## Mn5Si (space group P-62m)
PBEsol results
formation energy from the elements: -0.23 eV atom⁻¹

## Y2Zn3 (space group Cmcm)
PBEsol results
formation energy from the elements: -0.36 eV atom⁻¹

## Nb₃Ge (space group #63)
r2SCAN+D3(BJ)-ATM results
formation energy from the elements: -0.31 eV atom⁻¹

## SrRh2Zn2 (space group I4/mmm)
r2SCAN results
formation energy from the elements: -0.35 eV atom⁻¹

## ordered InGa₀.₅Al₀.₅NP (space group #6)
r2SCAN results
formation energy from the elements: -0.33 eV atom⁻¹

## Pb₂CdO₂I₂ (space group #12), 2D sheet, 1 ML
rVV10 results
formation energy from the elements: -1.08 eV atom⁻¹

## K₄InCl₅ (space group #87)
r2SCAN+D3(BJ) results
remark: doubtful: it includes the strain energy of another functional's geometry
formation energy from the elements: -2.01 eV atom⁻¹

## Ca₃AgGa₃Sn₂ (space group #189)
MACE-MPA-0 (machine-learned potential) results
formation energy from the elements: -0.46 eV atom⁻¹

## ordered CoAl₁.₅Ga₀.₅ (space group #224)
r2SCAN results
formation energy from the elements: -0.19 eV atom⁻¹

## Mg₄CdBeS₃Te₃ (space group #8)
r2SCAN results
formation energy from the elements: -1.09 eV atom⁻¹

## Zr3PdPtNiAl3 (space group P-6)
PBEsol results
formation energy from the elements: -0.84 eV atom⁻¹

## BaPtGaSnGe (space group Aem2)
PBEsol results
formation energy from the elements: -0.71 eV atom⁻¹

## ordered WSe₀.₅Te₁.₅ (space group #26)
HSE06 results
remark: doubtful: it includes the strain energy of another functional's geometry
formation energy from the elements: -0.23 eV atom⁻¹

## Ca₃RhGa₃Ge₂ (space group #189)
PBEsol results
formation energy from the elements: -0.63 eV atom⁻¹

## HfZr₂S₂Te₄ (space group #8)
optPBE-vdW results
formation energy from the elements: -1.16 eV atom⁻¹

## RhTeS₂ (space group #166)
r2SCAN+SOC results
formation energy from the elements: -0.36 eV atom⁻¹